Computed values

Within r²SCAN, dilute silicon-site boron (B_Si) in Nb3Si (I-4) (remark: with a chemical potential of -1.97 eV for the replaced atom) is found to have a solution energy E_sol (elemental solute reference) of -1.11 eV.
Within r²SCAN, gallium dissolved at low concentration in tetragonal Mo5Si3 (remark: it replaces Si; with a chemical potential of -0.75 eV for the replaced atom) is found to have a solution energy E_sol (elemental solute reference) of -0.06 eV.
Within r²SCAN, copper dissolved at low concentration in SrNi2P2 (I4/mmm) (remark: it replaces Ni; with a chemical potential of -0.71 eV for the replaced atom) is found to have a solution energy E_sol (elemental solute reference) of -0.02 eV.
Within r²SCAN, niobium dissolved at low concentration in α-Sn (remark: it replaces Sn) is found to have a solution energy E_sol (elemental solute reference) of 2.81 eV, a solution enthalpy at the solid solubility limit of 3.15 eV, a solute-induced volume change of -2.8 Å³ per solute atom and a magnetic moment of the solute atom of 1.3 Bohr magnetons.
Dilute tungsten-site strontium (Sr_W) in W2C (Pbcn) was studied in r²SCAN (remark: with a chemical potential of 0.0 eV for the replaced atom), where its solution energy E_sol (elemental solute reference) equals 3.69 eV.
Within r²SCAN, dilute oxygen-site nitrogen (N_O) in Ga2Ti7O6 (C2/m) (remark: with a chemical potential of -4.88 eV for the replaced atom) is found to have a solution energy E_sol (elemental solute reference) of -2.74 eV.
Copper dissolved at low concentration in kotulskite (PdTe) (P6_3/mmc) was studied in r²SCAN (remark: it replaces Pd; with a chemical potential of -0.49 eV for the replaced atom), where its solution energy E_sol (elemental solute reference) equals 0.17 eV.
A dilute In solute in Pt2Sn3 (P63/mmc) was studied in r²SCAN (remark: it replaces Sn; with a chemical potential of -0.13 eV for the replaced atom), where its solution energy E_sol (elemental solute reference) equals -0.44 eV.
A dilute Rh solute in Ti5NiSb3 (P63/mcm) was studied in r²SCAN (remark: it replaces Ni; with a chemical potential of -0.71 eV for the replaced atom), where its solution energy E_sol (elemental solute reference) equals -0.88 eV.
Arsenic dissolved at low concentration in Sc2Ru5GaSi2 (P4/mbm) was studied in r²SCAN (remark: it replaces Ga; with a chemical potential of -1.02 eV for the replaced atom), where its solution energy E_sol (elemental solute reference) equals -1.42 eV.
Cobalt dissolved at low concentration in WC-type NbN (P-6m2) was studied in r²SCAN (remark: it replaces Nb; with a chemical potential of -1.63 eV for the replaced atom), where its solution energy E_sol (elemental solute reference) equals 2.00 eV.
Within r²SCAN, arsenic dissolved at low concentration in A15 V3Ge (remark: it replaces Ge; with a chemical potential of -1.46 eV for the replaced atom) is found to have a solution energy E_sol (elemental solute reference) of -2.06 eV.
Within r²SCAN, a dilute Sr solute in TiCoAs (Pnma) (remark: it replaces Ti; with a chemical potential of -1.88 eV for the replaced atom) is found to have a solution energy E_sol (elemental solute reference) of 1.41 eV.
Vanadium dissolved at low concentration in Co2Si-type Ni2Ge was studied in r²SCAN (remark: it replaces Ni; with a chemical potential of -0.19 eV for the replaced atom), where its solution energy E_sol (elemental solute reference) equals -0.03 eV.
Within r²SCAN, a dilute Pd solute in LiMg2Ga (Fm-3m) (remark: it replaces Ga; with a chemical potential of -0.6 eV for the replaced atom) is found to have a solution energy E_sol (elemental solute reference) of -2.21 eV.
Copper dissolved at low concentration in WC-type TaN was studied in r²SCAN (remark: it replaces Ta; with a chemical potential of -1.59 eV for the replaced atom), where its solution energy E_sol (elemental solute reference) equals 2.68 eV.